First-principles data

Calculations on the tantalum vanadium molybdenum oxide TaVMo2O11 (space group R3m) with DFT-HSE06 yield a computed bandgap energy of 2.48 eV.
Calculations on ordered Ga0.25Al0.75As (space group Cm) (ordered, space group Cm, 42% unlike pairs) with DFT-HSE06 yield a computed bandgap energy of 2.11 eV. In experiments on Ga0.25Al0.75As (alloy, F-43m), the band gap is 2.0 eV (300 K, indirect, Schottky barrier photoresponse).
With DFT-PBEsol, we obtain for NbVO5 (space group Pnma) (+1.2% biaxial strain in the (001) plane) a computed bandgap energy of 1.89 eV.
With DFT-PBE, we obtain for ordered Ge0.5Si0.5O2 (space group Cmmm) a computed bandgap energy of 2.43 eV.